LiVRuGe (F-43m), temperature: 300
functional: Boltzmann equation in the hybrid HSE06
Tr(κ_ph)/3 at room temperature at the HSE06 level: 27.1 W/(m K)
LTC in the most thermally resistive direction at room temperature from the phonon Boltzmann equation at the HSE06 level: 27.10 W/(m K)
ratio of κ_L along the most conductive direction to that along the least conductive at room temperature (Boltzmann transport, HSE06): 1.00
mean frequency-normalised phonon linewidth at room temperature from HSE06 Boltzmann transport: 0.40 %
coherence (tunnelling) conductivity normalised to total κ_L at room temperature (HSE06 + BTE): 1.17 %

triclinic LiLa2VO6 (P-1, triclinic), temperature: 300
functional: Boltzmann equation in the hybrid HSE06
Tr(κ_ph)/3 at room temperature at the HSE06 level: 3.58 W/(m K)
LTC in the most thermally resistive direction at room temperature from the phonon Boltzmann equation at the HSE06 level: 2.02 W/(m K)
ratio of κ_L along the most conductive direction to that along the least conductive at room temperature (Boltzmann transport, HSE06): 2.30
HSE06 average phonon linewidth-to-frequency ratio at room temperature: 2.3 %
coherence (tunnelling) conductivity normalised to total κ_L at room temperature (HSE06 + BTE): 13.00 %

cubic Mg6NiO8 (Fm-3m, cubic), temperature: 300
functional: Boltzmann equation in the hybrid HSE06
Tr(κ_ph)/3 at room temperature at the HSE06 level: 18.5 W/(m K)
LTC in the most thermally resistive direction at room temperature from the phonon Boltzmann equation at the HSE06 level: 18.55 W/(m K)
ratio of κ_L along the most conductive direction to that along the least conductive at room temperature (Boltzmann transport, HSE06): 1.00
mean frequency-normalised phonon linewidth at room temperature from HSE06 Boltzmann transport: 0.82 %
coherence (tunnelling) conductivity normalised to total κ_L at room temperature (HSE06 + BTE): 4.07 %

monoclinic TlNi3ScHf3Te8 (Cm, monoclinic), temperature: 300
functional: Boltzmann equation in the hybrid HSE06
Tr(κ_ph)/3 at room temperature at the HSE06 level: 0.68 W/(m K)
LTC in the most thermally resistive direction at room temperature from the phonon Boltzmann equation at the HSE06 level: 0.09 W/(m K)
ratio of κ_L along the most conductive direction to that along the least conductive at room temperature (Boltzmann transport, HSE06): 11.40
mean frequency-normalised phonon linewidth at room temperature from HSE06 Boltzmann transport: 2.35 %
coherence (tunnelling) conductivity normalised to total κ_L at room temperature (HSE06 + BTE): 14.41 %

rhombohedral ZnBeTe2 (R3m, rhombohedral), temperature: 300
functional: Boltzmann equation in the hybrid HSE06
Tr(κ_ph)/3 at room temperature at the HSE06 level: 21.6 W/(m K)
LTC in the most thermally resistive direction at room temperature from the phonon Boltzmann equation at the HSE06 level: 19.57 W/(m K)
ratio of κ_L along the most conductive direction to that along the least conductive at room temperature (Boltzmann transport, HSE06): 1.16
mean frequency-normalised phonon linewidth at room temperature from HSE06 Boltzmann transport: 0.67 %
coherence (tunnelling) conductivity normalised to total κ_L at room temperature (HSE06 + BTE): 0.23 %

monoclinic Al2Ti2GeO9 (C2/c, monoclinic), temperature: 300
functional: Boltzmann equation in the hybrid HSE06
Tr(κ_ph)/3 at room temperature at the HSE06 level: 6.8 W/(m K)
LTC in the most thermally resistive direction at room temperature from the phonon Boltzmann equation at the HSE06 level: 6.52 W/(m K)
ratio of κ_L along the most conductive direction to that along the least conductive at room temperature (Boltzmann transport, HSE06): 1.12
mean frequency-normalised phonon linewidth at room temperature from HSE06 Boltzmann transport: 2.09 %
coherence (tunnelling) conductivity normalised to total κ_L at room temperature (HSE06 + BTE): 13.29 %

orthorhombic Cs2AgNiO4 (Amm2, orthorhombic), temperature: 300
functional: Boltzmann equation in the hybrid HSE06
remark: without scattering by spins
Tr(κ_ph)/3 at room temperature at the HSE06 level: 2.8 W/(m K)
LTC in the most thermally resistive direction at room temperature from the phonon Boltzmann equation at the HSE06 level: 0.63 W/(m K)
ratio of κ_L along the most conductive direction to that along the least conductive at room temperature (Boltzmann transport, HSE06): 10.91

rhombohedral Ba3Lu4O9 (R3, rhombohedral), temperature: 300
functional: Boltzmann equation in the hybrid HSE06
Tr(κ_ph)/3 at room temperature at the HSE06 level: 1.46 W/(m K)
LTC in the most thermally resistive direction at room temperature from the phonon Boltzmann equation at the HSE06 level: 1.41 W/(m K)
ratio of κ_L along the most conductive direction to that along the least conductive at room temperature (Boltzmann transport, HSE06): 1.10
HSE06 average phonon linewidth-to-frequency ratio at room temperature: 6.0 %
coherence (tunnelling) conductivity normalised to total κ_L at room temperature (HSE06 + BTE): 34.95 %

rock-salt magnesium sulfide (Fm-3m, cubic), temperature: 300
functional: Boltzmann equation in the hybrid HSE06
Tr(κ_ph)/3 at room temperature at the HSE06 level: 15.7 W/(m K)
LTC in the most thermally resistive direction at room temperature from the phonon Boltzmann equation at the HSE06 level: 15.73 W/(m K)
ratio of κ_L along the most conductive direction to that along the least conductive at room temperature (Boltzmann transport, HSE06): 1.00
mean frequency-normalised phonon linewidth at room temperature from HSE06 Boltzmann transport: 1.48 %
coherence (tunnelling) conductivity normalised to total κ_L at room temperature (HSE06 + BTE): 1.33 %

triclinic Rb2Si4O9 (P-1, triclinic), temperature: 300
functional: Boltzmann equation in the hybrid HSE06
Tr(κ_ph)/3 at room temperature at the HSE06 level: 1.15 W/(m K)
LTC in the most thermally resistive direction at room temperature from the phonon Boltzmann equation at the HSE06 level: 0.66 W/(m K)
ratio of κ_L along the most conductive direction to that along the least conductive at room temperature (Boltzmann transport, HSE06): 2.16
mean frequency-normalised phonon linewidth at room temperature from HSE06 Boltzmann transport: 4.24 %
coherence (tunnelling) conductivity normalised to total κ_L at room temperature (HSE06 + BTE): 30.44 %

YCuO2 (P-6m2), temperature: 300
functional: Boltzmann equation in the hybrid HSE06
Tr(κ_ph)/3 at room temperature at the HSE06 level: 12.8 W/(m K)
LTC in the most thermally resistive direction at room temperature from the phonon Boltzmann equation at the HSE06 level: 9.87 W/(m K)
ratio of κ_L along the most conductive direction to that along the least conductive at room temperature (Boltzmann transport, HSE06): 1.89
mean frequency-normalised phonon linewidth at room temperature from HSE06 Boltzmann transport: 3.41 %
coherence (tunnelling) conductivity normalised to total κ_L at room temperature (HSE06 + BTE): 1.31 %

tetragonal zinc metaborate (I-4, tetragonal), temperature: 300
functional: Boltzmann equation in the hybrid HSE06
Tr(κ_ph)/3 at room temperature at the HSE06 level: 29.0 W/(m K)
LTC in the most thermally resistive direction at room temperature from the phonon Boltzmann equation at the HSE06 level: 28.81 W/(m K)
ratio of κ_L along the most conductive direction to that along the least conductive at room temperature (Boltzmann transport, HSE06): 1.02
mean frequency-normalised phonon linewidth at room temperature from HSE06 Boltzmann transport: 0.96 %
coherence (tunnelling) conductivity normalised to total κ_L at room temperature (HSE06 + BTE): 0.76 %

rhombohedral CrMoF6 (R-3, rhombohedral), temperature: 300
functional: Boltzmann equation in the hybrid HSE06
remark: without scattering by spins
Tr(κ_ph)/3 at room temperature at the HSE06 level: 7.5 W/(m K)
LTC in the most thermally resistive direction at room temperature from the phonon Boltzmann equation at the HSE06 level: 6.53 W/(m K)
ratio of κ_L along the most conductive direction to that along the least conductive at room temperature (Boltzmann transport, HSE06): 1.46

rhombohedral VSiO3 (R-3, rhombohedral), temperature: 300
functional: Boltzmann equation in the hybrid HSE06
remark: without scattering by spins
Tr(κ_ph)/3 at room temperature at the HSE06 level: 32.8 W/(m K)
LTC in the most thermally resistive direction at room temperature from the phonon Boltzmann equation at the HSE06 level: 31.65 W/(m K)
ratio of κ_L along the most conductive direction to that along the least conductive at room temperature (Boltzmann transport, HSE06): 1.05

tetragonal CsCuO (I4/mmm, tetragonal), temperature: 300
functional: Boltzmann equation in the hybrid HSE06
Tr(κ_ph)/3 at room temperature at the HSE06 level: 0.84 W/(m K)
LTC in the most thermally resistive direction at room temperature from the phonon Boltzmann equation at the HSE06 level: 0.83 W/(m K)
ratio of κ_L along the most conductive direction to that along the least conductive at room temperature (Boltzmann transport, HSE06): 1.06
mean frequency-normalised phonon linewidth at room temperature from HSE06 Boltzmann transport: 4.60 %
coherence (tunnelling) conductivity normalised to total κ_L at room temperature (HSE06 + BTE): 17.56 %

tetragonal KCaWReO8 (I-4, tetragonal), temperature: 300
functional: Boltzmann equation in the hybrid HSE06
Tr(κ_ph)/3 at room temperature at the HSE06 level: 0.67 W/(m K)
mean frequency-normalised phonon linewidth at room temperature from HSE06 Boltzmann transport: 7.82 %
coherence (tunnelling) conductivity normalised to total κ_L at room temperature (HSE06 + BTE): 62.20 %

triclinic KNa5AlAs3 (P-1, triclinic), temperature: 300
functional: Boltzmann equation in the hybrid HSE06
Tr(κ_ph)/3 at room temperature at the HSE06 level: 0.53 W/(m K)
LTC in the most thermally resistive direction at room temperature from the phonon Boltzmann equation at the HSE06 level: 0.44 W/(m K)
ratio of κ_L along the most conductive direction to that along the least conductive at room temperature (Boltzmann transport, HSE06): 1.31
mean frequency-normalised phonon linewidth at room temperature from HSE06 Boltzmann transport: 7.71 %
coherence (tunnelling) conductivity normalised to total κ_L at room temperature (HSE06 + BTE): 52.37 %

orthorhombic Lu2IBr5 (F222, orthorhombic), temperature: 300
functional: Boltzmann equation in the hybrid HSE06
Tr(κ_ph)/3 at room temperature at the HSE06 level: 0.56 W/(m K)
LTC in the most thermally resistive direction at room temperature from the phonon Boltzmann equation at the HSE06 level: 0.55 W/(m K)
ratio of κ_L along the most conductive direction to that along the least conductive at room temperature (Boltzmann transport, HSE06): 1.04
mean frequency-normalised phonon linewidth at room temperature from HSE06 Boltzmann transport: 3.23 %
coherence (tunnelling) conductivity normalised to total κ_L at room temperature (HSE06 + BTE): 15.06 %

orthorhombic Be2GeN2 (Cmc2_1, orthorhombic), temperature: 300
functional: Boltzmann equation in the hybrid HSE06
Tr(κ_ph)/3 at room temperature at the HSE06 level: 57.3 W/(m K)
LTC in the most thermally resistive direction at room temperature from the phonon Boltzmann equation at the HSE06 level: 34.49 W/(m K)
ratio of κ_L along the most conductive direction to that along the least conductive at room temperature (Boltzmann transport, HSE06): 2.45
mean frequency-normalised phonon linewidth at room temperature from HSE06 Boltzmann transport: 0.40 %
coherence (tunnelling) conductivity normalised to total κ_L at room temperature (HSE06 + BTE): 0.00 %

orthorhombic PtGeO4 (Fdd2, orthorhombic), temperature: 300
functional: Boltzmann equation in the hybrid HSE06
Tr(κ_ph)/3 at room temperature at the HSE06 level: 37.8 W/(m K)
LTC in the most thermally resistive direction at room temperature from the phonon Boltzmann equation at the HSE06 level: 29.80 W/(m K)
ratio of κ_L along the most conductive direction to that along the least conductive at room temperature (Boltzmann transport, HSE06): 1.80
mean frequency-normalised phonon linewidth at room temperature from HSE06 Boltzmann transport: 0.62 %
coherence (tunnelling) conductivity normalised to total κ_L at room temperature (HSE06 + BTE): 1.27 %

monoclinic Pt2GeP2S (P2_1, monoclinic), temperature: 300
functional: Boltzmann equation in the hybrid HSE06
Tr(κ_ph)/3 at room temperature at the HSE06 level: 45.3 W/(m K)
LTC in the most thermally resistive direction at room temperature from the phonon Boltzmann equation at the HSE06 level: 44.49 W/(m K)
ratio of κ_L along the most conductive direction to that along the least conductive at room temperature (Boltzmann transport, HSE06): 1.04
mean frequency-normalised phonon linewidth at room temperature from HSE06 Boltzmann transport: 0.17 %
coherence (tunnelling) conductivity normalised to total κ_L at room temperature (HSE06 + BTE): 0.11 %

Mg6PdO8 (Fm-3m), temperature: 300
functional: Boltzmann equation in the hybrid HSE06
Tr(κ_ph)/3 at room temperature at the HSE06 level: 15.5 W/(m K)
LTC in the most thermally resistive direction at room temperature from the phonon Boltzmann equation at the HSE06 level: 15.53 W/(m K)
ratio of κ_L along the most conductive direction to that along the least conductive at room temperature (Boltzmann transport, HSE06): 1.00
mean frequency-normalised phonon linewidth at room temperature from HSE06 Boltzmann transport: 1.00 %
coherence (tunnelling) conductivity normalised to total κ_L at room temperature (HSE06 + BTE): 4.08 %